DFT results

orthorhombic BaO6PbSi2 in Cmcm, orthorhombic was studied in an optimally tuned hybrid (PBE-based, with a spin-orbit correction), where its calculated excess of the least direct gap over the band gap, by the optimally tuned hybrid equals 0.30 eV.

NaCl-type SrTe was studied in an optimally tuned hybrid (PBE-based, with a spin-orbit correction), where its calculated excess of the least direct gap over the band gap, by the optimally tuned hybrid equals 0.90 eV.

monoclinic Br5CsGe2 in Cm, monoclinic was studied in an optimally tuned hybrid (PBE-based, with a spin-orbit correction), where its calculated excess of the least direct gap over the band gap, by the optimally tuned hybrid equals 0.00 eV.

tetragonal AlNaS4Si in I-4, tetragonal was studied in an optimally tuned hybrid (PBE-based), where its calculated excess of the least direct gap over the band gap, by the optimally tuned hybrid equals 0.02 eV, its tuned share of exact exchange at short range equals 36.0 % and its spread of the Wannier function that it's tuned on equals 1.93 Å².

Li2PbSnS4 in I-42m was studied in an optimally tuned hybrid (PBE-based, with a spin-orbit correction), where its calculated excess of the least direct gap over the band gap, by the optimally tuned hybrid equals 0.02 eV.

monoclinic Li2O3Te in C2/c, monoclinic was studied in an optimally tuned hybrid (PBE-based, with a spin-orbit correction), where its calculated excess of the least direct gap over the band gap, by the optimally tuned hybrid equals 0.17 eV.

Within an optimally tuned hybrid (PBE-based, with a spin-orbit correction), ZnGeN2 in Pmc21 is found to have a calculated excess of the least direct gap over the band gap, by the optimally tuned hybrid of 0.00 eV.

Within an optimally tuned hybrid (PBE-based, with a spin-orbit correction), LiPbF3 in R3c is found to have a calculated excess of the least direct gap over the band gap, by the optimally tuned hybrid of 0.01 eV.

Within an optimally tuned hybrid (PBE-based, with a spin-orbit correction), Cs2Br3Cl3 in Pmc21 is found to have a calculated excess of the least direct gap over the band gap, by the optimally tuned hybrid of 0.07 eV.

Within an optimally tuned hybrid (PBE-based, with a spin-orbit correction), orthorhombic Sr3Au2O6 (strontium gold oxide) in Pmmm, orthorhombic is found to have a calculated excess of the least direct gap over the band gap, by the optimally tuned hybrid of 0.00 eV.

KSbBr2Cl2 in P2/c was studied in an optimally tuned hybrid (PBE-based, with a spin-orbit correction), where its calculated excess of the least direct gap over the band gap, by the optimally tuned hybrid equals 0.13 eV.

cubic Cs2HfI6 (cesium hafnium iodide) in Fm-3m, cubic was studied in an optimally tuned hybrid (PBE-based, with a spin-orbit correction), where its calculated excess of the least direct gap over the band gap, by the optimally tuned hybrid equals 0.00 eV.

Within an optimally tuned hybrid (PBE-based, with a spin-orbit correction), AgNO3 in R3c is found to have a calculated excess of the least direct gap over the band gap, by the optimally tuned hybrid of 0.18 eV.

HfNF in P21/c was studied in an optimally tuned hybrid (PBE-based, with a spin-orbit correction), where its calculated excess of the least direct gap over the band gap, by the optimally tuned hybrid equals 0.43 eV.

Within an optimally tuned hybrid (PBE-based, with a spin-orbit correction), orthorhombic LiSrP (lithium strontium phosphide) in Pnma, orthorhombic is found to have a calculated excess of the least direct gap over the band gap, by the optimally tuned hybrid of 0.00 eV.

Within an optimally tuned hybrid (PBE-based, with a spin-orbit correction), monoclinic GePdS3 in C2/m, monoclinic is found to have a calculated excess of the least direct gap over the band gap, by the optimally tuned hybrid of 0.30 eV.

monoclinic YBiAl2Se6 (yttrium bismuth aluminum selenide) in Pm, monoclinic was studied in an optimally tuned hybrid (PBE-based, with a spin-orbit correction), where its calculated excess of the least direct gap over the band gap, by the optimally tuned hybrid equals 0.23 eV.

Within an optimally tuned hybrid (PBE-based, with a spin-orbit correction), Sr3W2O9 in C2/c is found to have a calculated excess of the least direct gap over the band gap, by the optimally tuned hybrid of 0.01 eV.

orthorhombic K2S2Se in Cmc2_1, orthorhombic was studied in an optimally tuned hybrid (PBE-based, with a spin-orbit correction), where its calculated excess of the least direct gap over the band gap, by the optimally tuned hybrid equals 0.00 eV.

orthorhombic BaGeN2 in Cmce, orthorhombic was studied in an optimally tuned hybrid (PBE-based, with a spin-orbit correction), where its calculated excess of the least direct gap over the band gap, by the optimally tuned hybrid equals 0.00 eV.

Within an optimally tuned hybrid (PBE-based, with a spin-orbit correction), orthorhombic BrH2Li2N in Pmmn, orthorhombic is found to have a calculated excess of the least direct gap over the band gap, by the optimally tuned hybrid of 0.04 eV.

Within an optimally tuned hybrid (PBE-based, with a spin-orbit correction), orthorhombic GeI4Li2 in Fmm2, orthorhombic is found to have a calculated excess of the least direct gap over the band gap, by the optimally tuned hybrid of 0.02 eV.

Within an optimally tuned hybrid (PBE-based, with a spin-orbit correction), CsZnAuCl4 in C2 is found to have a calculated excess of the least direct gap over the band gap, by the optimally tuned hybrid of 0.74 eV.

α-OPb in P4/nmm, tetragonal was studied in an optimally tuned hybrid (PBE-based, with a spin-orbit correction), where its calculated excess of the least direct gap over the band gap, by the optimally tuned hybrid equals 1.33 eV.

Within an optimally tuned hybrid (PBE-based, with a spin-orbit correction), monoclinic HfS3 (hafnium sulfide) in P2_1/m, monoclinic is found to have a calculated excess of the least direct gap over the band gap, by the optimally tuned hybrid of 0.04 eV.

Within an optimally tuned hybrid (PBE-based, with a spin-orbit correction), tetragonal BeCu2GeS4 in I-42m, tetragonal is found to have a calculated excess of the least direct gap over the band gap, by the optimally tuned hybrid of 0.08 eV.

Within an optimally tuned hybrid (PBE-based, with a spin-orbit correction), CaSnN2 in R-3m is found to have a calculated excess of the least direct gap over the band gap, by the optimally tuned hybrid of 0.02 eV.

Within an optimally tuned hybrid (PBE-based, with a spin-orbit correction), thortveitite-type Mg2As2O7 in C2/m is found to have a calculated excess of the least direct gap over the band gap, by the optimally tuned hybrid of 0.00 eV.

Within an optimally tuned hybrid (PBE-based, with a spin-orbit correction), trigonal ZnRe2O8 (zinc rhenium oxide) in P-3m1, trigonal is found to have a calculated excess of the least direct gap over the band gap, by the optimally tuned hybrid of 0.04 eV.

orthorhombic RbHgScSe3 (rubidium mercury scandium selenide) in Cmcm, orthorhombic was studied in an optimally tuned hybrid (PBE-based, with a spin-orbit correction), where its calculated excess of the least direct gap over the band gap, by the optimally tuned hybrid equals 0.00 eV.